Computed values

With r2SCAN+D3(BJ), we obtain for InSb3STe5 (#8) a formation energy from the elements of -0.23 eV per atom.
With PET-OMat-S (machine-learned potential), we obtain for V2Ni3PtSi6 (#42) a formation energy from the elements of -0.37 eV per atom.
Calculations on monoclinic Bi2O3 with r2SCAN (remark: doubtful: it includes the strain energy of another functional's geometry) yield a formation energy from the elements of -1.31 eV per atom. Measurements on it find a formation enthalpy of -573.9 kJ/mol.
Calculations on La2Pt8NiPd (#187) with WC yield a formation energy from the elements of -0.69 eV per atom.
Calculations on YCu4 (#139) with PET-OMAD-S (machine-learned potential) yield a formation energy from the elements of -0.10 eV per atom.
With HSE06, we obtain for CaAg2Zn2 (#139) (remark: doubtful: it includes the strain energy of another functional's geometry) a formation energy from the elements of -0.17 eV per atom.
Calculations on HfZrVS6 (P312) with LDA (remark: doubtful: it includes the strain energy of another functional's geometry) yield a formation energy from the elements of -1.45 eV per atom.
With r2SCAN, we obtain for NaSnF2Br (#11) a formation energy from the elements of -2.23 eV per atom.